BaAlSnH [P3m1]; HSE06; effective mass of electrons 0.33 m0
Mg$_2$Cd$_3$Se$_5$ [Cm]; PET-OMat-S (machine-learned potential); volume 29 Å³/atom
TaNb$_3$Ni$_2$ [Amm2], -1.6% biaxial strain parallel to (100); PBEsol; volume 15 Å³/atom
PbSnSSe [R3m], pressure: 1 GPa; r2SCAN+SOC; volume 26 Å³/atom
AlNbO$_4$ [I4$_1$md]; HSE06; calculated bandgap energy 3.7 eV
CoSnCl$_6$ [R$\bar{3}$]; r2SCAN; E$_{form}$ -1.0 eV per atom
V$_6$Mn$_4$CoPd [I4/mmm]; PBEsol+SOC; average DOS within approximately ±0.4 eV of the Fermi level 0.907 states/eV per atom; highest spin magnetic moment among all atomic sites 0.908 μB; largest single-atom μ$_{orb}$ (magnitude) 0.034 μB
BeCd$_2$Te$_3$ [Cc]; r2SCAN; E$_{form}$ -0.5 eV per atom